Simulation summary

YLaBa3S6 in No. 167 / r2SCAN+rVV10 shifted to the HSE06 gap / refractive index at 589 nm (across c): 2.37 / refractive index at 589 nm (along c): 2.49
Zr2Mn12P7 in P-6 / r2SCAN / electrons per atom (filled shells, Zr 4d): 3.2 / band centre from the Fermi level (filled shells, Zr 4d): -3.04 eV / electrons per atom (filled shells, Mn 3d): 5.8 / band centre from the Fermi level (filled shells, Mn 3d): -2.62 eV / electrons per atom (filled shells, P 3p): 3.9 / band centre from the Fermi level (filled shells, P 3p): -5.14 eV
VPbNa2Cl6 in No. 146 / r2SCAN+U+rVV10 / band centre from the valence band top (filled shells, Cl 3p): -3.40 eV
ZnAuNb3 in No. 198 / r2SCAN / quadrupole coupling size (Zn): 5.49 MHz / highest NQR line (Zn): 1.65 MHz
RhNi3Ca2Sb4 in No. 115 / r2SCAN / interband ε2 (0.5 eV): 56 / interband ε2 (0.75 eV): 48 / interband ε2 (1 eV): 28 / interband ε2 (1.25 eV): 22 / interband ε2 (1.5 eV): 14 / interband ε2 (2 eV): 10
MnI2F2 in No. 65 / r2SCAN+U+rVV10 / nearest neighbours (Mn–F): 1.77 Å / nearest neighbours (Mn–I): 2.91 Å
Al3Mg6Sr2 in No. 189 / r2SCAN / mean Bader basin volume (Sr): 22.5 Å³ / mean Bader basin volume (Mg): 14.5 Å³ / mean Bader basin volume (Al): 55.3 Å³
Al4Ni2HfLa in No. 38 / r2SCAN / electrons per atom (filled shells, Ni 3d): 8.9 / band centre from the Fermi level (filled shells, Ni 3d): -2.31 eV / electrons per atom (filled shells, Al 3p): 2.3 / band centre from the Fermi level (filled shells, Al 3p): -3.12 eV